Simulation summary

With r2SCAN+rVV10, we obtain for the reaction RuCpEt(CO)2 → Ru(C5H5)Et(CO)* + CO (RuCpEt(CO)2 = dicarbonyl(cyclopentadienyl)(ethyl)ruthenium) at a full inhibitor layer of (dimethylamino)trimethylsilane (bound by SiMe3(NMe2) + H* → SiC3H9* + C2H7N; 2.8 per nm²) on a-SiO2 (4.1 OH/nm²) (supercell area of 1.45 nm²) (remark: not checked against measurements; from a constrained structure, not a true saddle; one patch of a glass that a learned potential made; the slab has a lower form) a transition-state energy relative to the separated reactants of 4.13 eV, a reaction barrier from the adsorbed state of 4.73 eV and a change in transition-state energy due to the inhibitor (inhibited − uninhibited, most favorable site on each) of 2.79 eV.